Computed values

Within DFT (r2SCAN), Sr$_{21}$B$_6$N$_{20}$ in P1 is found to have a shear elastic modulus of 18 GPa and a Young's modulus of 49 GPa. Within DFT (r2SCAN), Ti$_2$Pt$_2$AlSb in I-42d is found to have an E$_f$ of -1.00 eV atom⁻¹.